Relaxed structures from a DFT study of a Si vacancy near the interface of pseudomorphic Si0.5Ge0.5 on Si(001)

They can include metastable forms and reference structures, such as a clean host or a free molecule. Learned potentials proposed many of the starting structures, and made any amorphous part.

A periodic cell (Ge120Si359, charge -2), relaxed in HSE06:
479
Lattice="12.174 12.174 0 -12.174 12.174 0 0 0 33.1968" pbc="T T T"
Si -0.584 1.817 0.674
Ge -1.83 5.47 0.666
Ge 1.833 6.668 0.714
Si -6.711 7.967 0.687
Si 5.463 7.967 0.685
Ge -3.059 9.163 0.701
Ge 9.114 9.162 0.7
Ge 0.628 10.31 0.698
Si -7.907 11.573 0.727
Si 4.268 11.573 0.724
Ge -4.267 12.77 0.689
Ge 7.908 12.77 0.689
Si -0.582 13.991 0.671
Si -9.13 15.194 0.731
Si 3.045 15.194 0.729
Si -5.503 16.44 0.668
Si 6.673 16.439 0.669
Ge -1.83 17.645 0.664
Ge 1.833 18.842 0.715
Ge 0.626 22.484 0.7
Ge 0.022 0.021 2.115
Ge -1.179 3.628 2.101
Si 2.411 4.815 2.112
Ge -6.101 6.112 2.053
Ge 6.072 6.112 2.051
Ge -2.388 7.319 2.132
Si 1.227 8.497 2.126
Si -7.282 9.765 2.097
Si 4.892 9.766 2.096
Si -3.697 10.963 2.128
Si 8.475 10.963 2.128
Ge 0.024 12.196 2.112
Si -8.524 13.382 2.114
Si 3.652 13.382 2.111
Ge -4.927 14.628 2.109
Ge 7.246 14.628 2.109
Ge -1.177 15.802 2.098
Si 2.413 16.989 2.111
Ge -2.388 19.493 2.13
Si 1.227 20.67 2.126
Si 0.624 4.263 3.524
Ge 4.226 5.48 3.502
Ge -4.278 6.738 3.533
Si -0.538 7.885 3.524
Ge -9.12 9.156 3.512
Ge 3.054 9.159 3.512
Si -5.496 10.368 3.514
Si 6.676 10.371 3.515
Ge -1.859 11.562 3.513
Ge 10.311 11.562 3.515
Si -10.315 12.795 3.52
Si 1.861 12.796 3.516
Si -6.734 13.968 3.521
Si 5.439 13.97 3.521
Ge -3.049 15.221 3.525
Ge 9.122 15.223 3.527
Si 0.625 16.437 3.522
Ge 4.226 17.654 3.502
Ge -4.279 18.911 3.529
Si -0.539 20.058 3.522
Si 0.022 6.071 4.892
Si 3.644 7.313 4.904
Si -4.892 8.574 4.904
Si 7.28 8.573 4.899
Ge -1.182 9.709 4.916
Si -9.712 11.013 4.91
Si 2.463 11.017 4.91
Si -6.098 12.177 4.903
Si 6.073 12.181 4.907
Ge 1.221 14.609 4.949
Ge -7.317 15.798 4.947
Ge 4.856 15.799 4.95
Si 0.023 18.245 4.891
Si 3.643 19.486 4.905
Ge -1.184 21.88 4.913
Ge 1.214 2.435 4.953
Ge -3.683 4.881 4.974
Ge -2.453 13.392 5
Ge 9.714 13.394 5.002
Ge -3.68 17.055 4.97
Ge 1.84 6.673 6.319
Ge -6.705 7.913 6.298
Ge 5.468 7.916 6.296
Ge -3.056 9.105 6.336
Ge 0.642 10.439 6.347
Si -7.912 11.607 6.282
Si 4.257 11.616 6.287
Si -4.333 12.799 6.335
Si 7.834 12.805 6.341
Ge 1.839 18.846 6.321
Ge -3.06 21.275 6.331
Ge 0.639 22.607 6.345
Si -0.611 1.829 6.39
Si 3.031 3.065 6.372
Ge -1.783 5.489 6.356
Si -0.602 14.003 6.386
Si 3.03 15.243 6.376
Si -5.493 16.402 6.359
Si 6.677 16.403 6.365
Ge -1.782 17.663 6.355
Si -1.199 3.64 7.744
Ge 1.198 8.539 7.747
Ge -7.328 9.789 7.708
Ge 4.843 9.795 7.707
Ge -3.624 11.006 7.742
Ge 8.541 11.002 7.734
Si -4.917 14.598 7.721
Si 7.246 14.604 7.734
Si -1.183 15.813 7.737
Ge 1.197 20.71 7.749
Si -0.002 0.054 7.797
Si 2.458 4.861 7.753
Si -2.459 7.29 7.77
Si 0.007 12.236 7.804
Ge -8.523 13.399 7.752
Ge 3.649 13.409 7.764
Si 2.458 17.037 7.761
Ge -6.096 18.237 7.759
Ge 6.074 18.236 7.766
Si -2.459 19.465 7.767
Si -4.258 6.705 9.136
Ge -3.051 15.201 9.085
Ge 9.104 15.213 9.104
Si -4.258 18.88 9.133
Ge 0.624 4.252 9.167
Si 4.239 5.457 9.158
Ge -0.653 7.922 9.195
Ge -9.144 9.165 9.194
Ge 3.027 9.174 9.194
Ge -5.48 10.381 9.162
Ge 6.687 10.39 9.162
Si -1.792 11.579 9.165
Si 10.37 11.565 9.155
Si -10.362 12.807 9.171
Si 1.812 12.827 9.19
Si -6.694 14.054 9.15
Si 5.469 14.069 9.174
Ge 0.624 16.433 9.177
Si 4.235 17.634 9.17
Ge -0.656 20.092 9.197
Si -9.781 11.013 10.548
Si -7.346 15.829 10.54
Ge -3.661 17.055 10.526
Si 1.26 2.429 10.582
Ge -3.695 4.892 10.557
Si 0.028 6.091 10.572
Ge 3.652 7.279 10.59
Ge -4.865 8.507 10.578
Ge 7.305 8.515 10.57
Si -1.261 9.777 10.569
Si 2.396 11.025 10.553
Ge -6.069 12.254 10.583
Ge 6.096 12.26 10.593
Ge -2.424 13.393 10.585
Ge 9.722 13.375 10.568
Si 1.265 14.627 10.613
Si 4.813 15.844 10.574
Si 0.034 18.271 10.585
Ge 3.65 19.451 10.605
Si -1.266 21.947 10.568
Ge -0.577 1.818 11.98
Si 3.05 3.064 11.964
Ge -1.811 5.505 11.955
Si 1.813 6.653 11.98
Si -6.686 7.896 11.988
Si 5.483 7.901 11.978
Si -3.052 9.202 11.969
Si 9.11 9.207 11.966
Ge 0.58 10.399 11.959
Ge -7.962 11.619 11.957
Ge 4.203 11.637 11.976
Si -4.239 12.808 12.017
Si 7.917 12.822 12.033
Ge -0.568 14.046 12.029
Si 3.034 15.282 12.019
Ge -5.514 16.407 11.961
Ge 6.618 16.447 12.022
Ge -1.811 17.683 11.961
Si 1.812 18.838 12.002
Ge 0.583 22.542 11.956
Ge -7.291 9.741 13.343
Ge -1.225 3.665 13.42
Si 2.426 4.859 13.371
Ge 6.049 6.09 13.419
Ge -2.494 7.353 13.371
Ge 1.21 8.505 13.352
Ge 4.881 9.75 13.351
Si -3.613 10.997 13.367
Si 8.551 11.004 13.367
Si -0.014 12.194 13.416
Si 12.152 12.165 13.393
Si -8.529 13.449 13.356
Si 3.636 13.473 13.381
Si -4.841 14.609 13.383
Si 7.308 14.627 13.408
Ge -2.492 19.536 13.364
Ge 1.208 20.674 13.385
Ge -1.186 15.912 13.495
Si 2.412 17.085 13.45
Ge 5.971 18.3 13.511
Ge -10.346 12.799 14.745
Si 0.632 4.278 14.77
Si 4.204 5.463 14.801
Si -4.276 6.674 14.803
Ge -0.642 7.957 14.814
Ge 3.056 9.105 14.808
Ge -5.438 10.384 14.774
Ge 6.725 10.406 14.786
Si -1.819 11.576 14.771
Si 10.354 11.559 14.764
Ge 1.816 12.86 14.785
Ge -6.692 14.011 14.782
Ge 5.449 14.07 14.82
Si 9.092 15.247 14.796
Si -3.08 15.257 14.786
Si -4.274 18.85 14.793
Ge -0.655 20.089 14.83
Ge 3.088 21.251 14.818
Si 0.628 16.621 14.91
Si 4.095 17.775 14.967
Ge 1.213 2.462 16.194
Si -3.669 4.871 16.178
Ge 0.006 6.073 16.199
Si 3.651 7.266 16.202
Ge -4.858 8.498 16.202
Ge 7.322 8.511 16.2
Si -1.231 9.799 16.198
Ge -9.752 10.949 16.191
Ge 2.438 10.992 16.214
Si -6.095 12.178 16.203
Si 6.069 12.216 16.208
Ge -2.448 13.412 16.172
Ge 9.725 13.39 16.16
Ge 1.218 14.732 16.236
Si -7.317 15.851 16.181
Si 4.811 15.924 16.225
Si -3.667 17.048 16.171
Si -1.204 21.962 16.176
Ge 0.144 18.461 16.464
Si 3.426 19.562 16.468
Si -5.49 16.452 17.535
Si -1.85 17.644 17.534
Si -0.589 1.727 17.578
Si -1.845 5.42 17.565
Si 1.848 6.695 17.588
Si -6.729 7.906 17.559
Si 5.452 7.917 17.569
Si -3.011 9.133 17.576
Si 0.581 10.366 17.579
Si -7.89 11.541 17.571
Si 4.268 11.645 17.596
Si -4.284 12.775 17.568
Si 7.891 12.774 17.572
Si -0.62 14.033 17.593
Si -9.098 15.216 17.572
Si 6.679 16.462 17.554
Si -2.989 21.3 17.566
Si 0.686 22.212 17.556
Si 3.009 15.443 17.655
Si 1.552 19.853 18.338
Si -1.211 3.581 18.916
Si 2.447 4.857 18.932
Si 6.086 6.091 18.921
Si -2.42 7.277 18.916
Si 1.214 8.528 18.922
Si -7.286 9.713 18.939
Si 4.86 9.769 18.918
Si 8.53 10.939 18.912
Si -3.647 10.953 18.928
Si -0.003 12.196 18.932
Si -8.509 13.369 18.915
Si 3.629 13.509 18.927
Si -4.878 14.619 18.909
Si 7.295 14.619 18.907
Si -1.228 15.855 18.939
Si 6.068 18.269 18.936
Si -2.41 19.45 18.92
Si 0.056 24.16 18.855
Si 2.337 17.38 18.965
Si -0.403 19.95 20.057
Si 2.981 21.096 20.069
Si 10.389 11.502 20.247
Si -10.345 12.702 20.238
Si 0.613 4.22 20.269
Si 4.27 5.468 20.287
Si -4.258 6.683 20.273
Si -0.601 7.887 20.281
Si 3.044 9.137 20.278
Si -5.465 10.333 20.284
Si 6.705 10.331 20.273
Si -1.824 11.567 20.285
Si 1.834 12.795 20.281
Si -6.692 13.99 20.276
Si 5.483 14.006 20.287
Si -3.05 15.215 20.279
Si 9.132 15.184 20.275
Si 0.627 16.437 20.29
Si 4.253 17.633 20.309
Si -4.251 18.868 20.267
Si -9.741 10.801 21.499
Si -1.122 21.78 21.49
Si 1.224 2.371 21.603
Si -3.642 4.849 21.629
Si 0.012 6.055 21.632
Si 3.66 7.301 21.631
Si -4.857 8.506 21.643
Si 7.315 8.505 21.632
Si -1.213 9.726 21.631
Si 2.441 10.961 21.634
Si -6.082 12.156 21.632
Si 6.095 12.162 21.623
Si 9.761 13.339 21.608
Si -2.443 13.388 21.642
Si 1.214 14.606 21.639
Si -7.3 15.81 21.64
Si -3.656 17.04 21.636
Si -0.014 18.244 21.631
Si 3.683 19.476 21.632
Si 4.883 15.817 21.652
Si -7.941 11.489 22.917
Si -2.972 21.259 22.918
Si 0.623 22.466 22.923
Si -0.601 1.794 22.976
Si -1.818 5.457 22.991
Si 1.835 6.677 22.988
Si -6.682 7.898 23.002
Si 5.488 7.904 22.992
Si -3.033 9.115 22.998
Si 0.613 10.34 22.99
Si 4.271 11.558 22.99
Si -4.264 12.767 22.999
Si 7.933 12.752 22.977
Si -0.609 13.991 22.997
Si -9.136 15.18 22.974
Si 3.047 15.206 22.996
Si -5.475 16.423 22.997
Si 6.713 16.416 23.001
Si -1.825 17.638 22.997
Si 1.836 18.851 22.969
Si -1.207 3.624 24.341
Si 2.439 4.84 24.338
Si 1.223 8.508 24.345
Si -7.297 9.724 24.342
Si 4.879 9.729 24.346
Si 8.562 10.909 24.302
Si -8.528 13.33 24.301
Si 7.327 14.581 24.343
Si 2.439 17.037 24.346
Si -2.43 19.463 24.345
Si 1.224 20.672 24.329
Si 0.013 24.297 24.305
Si -2.424 7.285 24.353
Si -3.647 10.942 24.356
Si -0.001 12.163 24.354
Si 3.659 13.382 24.351
Si -4.867 14.594 24.355
Si -1.218 15.814 24.356
Si -6.085 18.248 24.353
Si 6.101 18.244 24.357
Si 0.613 4.244 25.703
Si 4.261 5.455 25.703
Si -4.249 6.677 25.716
Si -0.601 7.901 25.712
Si 3.05 9.118 25.703
Si -5.478 10.334 25.709
Si 6.726 10.324 25.682
Si 10.364 11.538 25.685
Si -1.824 11.552 25.717
Si -10.348 12.753 25.68
Si 1.831 12.773 25.708
Si -6.708 13.964 25.682
Si 5.493 13.983 25.701
Si -3.04 15.201 25.717
Si 9.145 15.194 25.709
Si 0.614 16.427 25.708
Si 4.268 17.635 25.707
Si -4.255 18.859 25.708
Si -0.6 20.074 25.701
Si 3.045 21.287 25.694
Si 1.225 2.411 27.05
Si 6.106 12.151 27.049
Si -3.641 4.847 27.071
Si 0.006 6.072 27.069
Si 3.651 7.286 27.06
Si -4.867 8.507 27.068
Si 7.308 8.507 27.066
Si -1.215 9.726 27.075
Si -9.735 10.94 27.054
Si 2.441 10.945 27.062
Si -6.086 12.16 27.064
Si -2.431 13.378 27.079
Si 9.755 13.364 27.059
Si 1.224 14.602 27.067
Si -7.305 15.795 27.053
Si 4.882 15.809 27.064
Si -3.649 17.029 27.07
Si 0.003 18.252 27.069
Si 3.654 19.464 27.06
Si -1.212 21.897 27.064
Si -0.596 1.809 28.421
Si -1.82 5.463 28.432
Si 1.83 6.688 28.43
Si -6.697 7.895 28.421
Si 5.477 7.895 28.418
Si -3.046 9.121 28.433
Si 0.617 10.342 28.426
Si -7.914 11.553 28.421
Si 4.274 11.551 28.413
Si -4.265 12.772 28.43
Si 7.921 12.767 28.419
Si -0.599 13.992 28.431
Si -9.129 15.202 28.419
Si 3.053 15.208 28.425
Si -5.48 16.412 28.422
Si 6.704 16.416 28.431
Si -1.823 17.642 28.431
Si 1.831 18.864 28.428
Si -3.042 21.295 28.427
Si 0.616 22.515 28.42
Si -1.206 3.634 29.787
Si 2.443 4.859 29.784
Si -2.441 7.291 29.789
Si 1.222 8.521 29.787
Si -7.304 9.724 29.775
Si 4.871 9.723 29.773
Si 8.524 10.95 29.79
Si -3.654 10.951 29.794
Si -12.156 12.165 29.787
Si 0.017 12.169 29.79
Si -8.521 13.379 29.785
Si 3.661 13.378 29.78
Si -4.873 14.593 29.796
Si 7.307 14.587 29.791
Si -1.21 15.817 29.792
Si 2.446 17.038 29.786
Si -6.094 18.241 29.78
Si 6.084 18.244 29.786
Si -2.441 19.467 29.788
Si 1.222 20.696 29.785
Si 0.624 4.244 31.146
Si -4.274 6.688 31.15
Si -0.611 7.912 31.137
Si -9.123 9.127 31.148
Si 3.053 9.127 31.147
Si -5.491 10.342 31.144
Si 6.686 10.341 31.14
Si -1.816 11.568 31.14
Si 10.359 11.567 31.138
Si -3.041 15.205 31.148
Si 9.136 15.201 31.145
Si 0.625 16.422 31.147
Si -4.276 18.86 31.145
Si -0.611 20.087 31.136
Si 4.261 5.471 31.159
Si -10.334 12.772 31.162
Si 1.845 12.772 31.158
Si -6.709 13.995 31.157
Si 5.471 13.993 31.154
Si 4.264 17.647 31.161
Si 1.24 2.428 32.526
Si -3.687 4.847 32.494
Si 0.008 6.084 32.476
Si 3.67 7.313 32.512
Si -4.896 8.518 32.505
Si 7.277 8.516 32.502
Si -1.218 9.741 32.489
Si -9.698 10.952 32.523
Si 2.477 10.952 32.521
Si -6.119 12.159 32.507
Si 6.057 12.157 32.505
Si -2.405 13.39 32.51
Si 9.771 13.388 32.511
Si 1.242 14.602 32.522
Si -7.328 15.815 32.531
Si 4.849 15.814 32.529
Si -3.689 17.023 32.495
Si 0.009 18.26 32.476
Si 3.671 19.487 32.514
Si -1.217 21.915 32.489
